Compound, Space group, Case, Theory, Remark, A_iso(¹⁷⁷Hf) [MHz], Dipolar ¹⁷⁷Hf hyperfine coupling constant T (A∥ = a_iso + 2T) [MHz]
monoclinic HfO2, P21/c, "interstitial C, charge +3, spin 1/2, about C1 symmetry, nucleus: Hf with 7 O at 2.03 to 2.23 Å and 1 C at 2.62 Å, 2.62 Å from the atom with the most spin", HSE, this charge is never the stable one; the isotropic part lacks core polarization, 13.9, -0.61